Simulation summary

Within r2SCAN, a 2D sheet of SnGeS₂Se₂ (space group P2₁/m) (2L) is found to have a hole effective mass (harmonic mean over directions) of 0.441 m0.

In₂SiS₃ (space group P1̄) was studied in LDA, where its hole effective mass (harmonic mean over directions) equals 0.535 m0.

BaSeS (space group Cmcm) was studied in rev-vdW-DF2, where its hole effective mass (harmonic mean over directions) equals 0.552 m0.

Within OFR2, In₂K₃Br₅ (space group I4/mmm) is found to have a hole effective mass (harmonic mean over directions) of 0.494 m0.